First-principles data

Compound	Space group	Case	Method	Result
Cu2HgSiSe2Te2	Fmm2	Ga dopant on a Hg site (GaHg), 1-in-4 replacement	DFT (r2SCAN)	lattice parameter a 8.506 Å; length of lattice vector b 8.436 Å; lattice constant c 11.22 Å; average nearest-neighbor distance at the 4-coordinate dopant site 2.710 Å; atomic volume change ΔΩ/Ω0 -0.495 %
Ag5Al2	P-1	In substituting for Al, 1 in 8	DFT (r2SCAN)	lattice parameter a 4.962 Å; length of lattice vector b 6.869 Å; lattice constant c 7.446 Å; average nearest-neighbor distance at the 12-coordinate dopant site 2.926 Å; atomic volume change ΔΩ/Ω0 1.532 %
CaIn2	P63/mmc	Ag dopant on an In site (AgIn), 25% Ag doping	DFT (r2SCAN)	lattice parameter a 4.893 Å; lattice constant c 7.535 Å; average nearest-neighbor distance at the 10-coordinate dopant site 3.183 Å; atomic volume change ΔΩ/Ω0 -3.956 %
VNiSi	P3m1	Sn dopant on a Si site (Sn_Si) (next to 4 Ni and 6 V), 1-in-12 replacement	DFT (PBEsol)	lattice parameter a 3.812 Å; lattice constant c 9.712 Å; average nearest-neighbor distance at the 10-coordinate dopant site 2.664 Å; atomic volume change ΔΩ/Ω0 1.867 %
Ni2AgTe3	P-3m1	I dopant on a Te site (ITe), 1-in-18 replacement	DFT (r2SCAN)	lattice parameter a 7.601 Å; lattice constant c 5.338 Å; average nearest-neighbor distance at the 3-coordinate dopant site 2.557 Å; atomic volume change ΔΩ/Ω0 0.496 %
pyrite-type MgO2	-	Ni dopant on a Mg site (NiMg), 1-in-16 replacement	DFT (r2SCAN)	lattice parameter a 4.829 Å; average nearest-neighbor distance at the 6-coordinate dopant site 2.054 Å; atomic volume change ΔΩ/Ω0 -0.295 %
Cu2TlInS4	I-4	Cd dopant on an In site (CdIn), 1-in-4 replacement	DFT (r2SCAN)	lattice parameter a 5.557 Å; lattice constant c 11.23 Å; average nearest-neighbor distance at the 4-coordinate dopant site 2.538 Å; atomic volume change ΔΩ/Ω0 -0.289 %
ZnAl2O4 spinel	-	Sc dopant on a Zn site (ScZn), 1-in-8 replacement	DFT (r2SCAN)	lattice parameter a 8.127 Å; average nearest-neighbor distance at the 4-coordinate dopant site 1.979 Å; atomic volume change ΔΩ/Ω0 1.809 %
Y4SnBi2	I-42d	-	DFT (r2SCAN)	lattice parameter a 9.322 Å; lattice constant c 9.408 Å
ZnOsF6	R-3	-	DFT (r2SCAN)	lattice parameter a 5.010 Å; lattice constant c 13.88 Å
γ-CuI	F-43m	S substituting for I, 1 in 16	DFT (r2SCAN)	lattice parameter a 5.968 Å; average nearest-neighbor distance at the 4-coordinate dopant site 2.196 Å; atomic volume change ΔΩ/Ω0 -2.584 %
HfGeO4	I41/amd	-	hybrid DFT (HSE06)	lattice parameter a 6.678 Å; lattice constant c 6.247 Å
Sn3Si3C2	Pmm2	-	DFT (r2SCAN)	lattice parameter a 3.731 Å; length of lattice vector b 3.811 Å; lattice constant c 10.92 Å; crystal density 4.965 g/cc; mean nearest-neighbour distance 2.251 Å; Sn–neighbour distance averaged over the 4 closest atoms 2.387 Å
Mg3V2O8	Cmce	As dopant on a Mg site (As_Mg) (site 1 of 2), 1-in-6 replacement	DFT (PBEsol)	lattice parameter a 6.129 Å; length of lattice vector b 11.47 Å; lattice constant c 8.379 Å; average nearest-neighbor distance at the 6-coordinate dopant site 2.154 Å; atomic volume change ΔΩ/Ω0 2.793 %
C3N	Cmmm	P dopant on a C site (PC) (site 2 of 2), 1-in-24 replacement	rVV10	lattice parameter a 4.361 Å; length of lattice vector b 7.544 Å; average nearest-neighbor distance at the 3-coordinate dopant site 1.650 Å; atomic volume change ΔΩ/Ω0 3.158 %
Cu2HgSnSSe3	Cm	Cl dopant on a Se site (ClSe) (site 1 of 2), 1-in-12 replacement	DFT (r2SCAN)	lattice parameter a 8.226 Å; length of lattice vector b 8.192 Å; lattice constant c 6.962 Å; average nearest-neighbor distance at the 4-coordinate dopant site 2.721 Å; atomic volume change ΔΩ/Ω0 0.816 %
Y5ZrSb6	C2/m	-	DFT (r2SCAN)	lattice parameter a 7.519 Å; length of lattice vector b 13.02 Å; lattice constant c 7.513 Å
Co3Ag	P-6m2	Zn dopant on an Ag site (ZnAg), 1-in-9 replacement	DFT (r2SCAN)	lattice parameter a 2.604 Å; lattice constant c 8.461 Å; atomic volume change ΔΩ/Ω0 -0.861 %
Bi3AsS6	Cmc21	-	hybrid DFT (HSE06)	lattice parameter a 10.89 Å; length of lattice vector b 13.69 Å; lattice constant c 7.084 Å
In3GaN4	P3m1	O dopant on a N site (ON) (site 2 of 4), 1-in-16 replacement	DFT (r2SCAN)	lattice parameter a 3.465 Å; lattice constant c 11.31 Å; average nearest-neighbor distance at the 4-coordinate dopant site 2.204 Å; atomic volume change ΔΩ/Ω0 0.744 %
PtAg4	R-3m	Cd dopant on an Ag site (CdAg) (next to 12 Ag), 1-in-28 replacement	DFT (r2SCAN)	lattice parameter a 2.851 Å; lattice constant c 35.63 Å; average nearest-neighbor distance at the 12-coordinate dopant site 2.894 Å; atomic volume change ΔΩ/Ω0 0.397 %
Mg2Cd2S3Se	Cm	-	DFT (r2SCAN)	lattice parameter a 15.20 Å; length of lattice vector b 4.138 Å; lattice constant c 7.160 Å
Ni3V2O8	Cmce	Pt dopant on a Ni site (Pt_Ni) (site 2 of 2), 1-in-6 replacement	DFT (r2SCAN)	lattice parameter a 5.982 Å; length of lattice vector b 11.64 Å; lattice constant c 8.168 Å; average nearest-neighbor distance at the 6-coordinate dopant site 2.174 Å; atomic volume change ΔΩ/Ω0 3.718 %
Al3As2Sb	Pmn21	Zn substituting for Al (next to 4 As), 4.17% Zn	DFT (r2SCAN)	lattice parameter a 4.111 Å; length of lattice vector b 12.43 Å; lattice constant c 5.839 Å; average nearest-neighbor distance at the 4-coordinate dopant site 2.483 Å; atomic volume change ΔΩ/Ω0 -0.238 %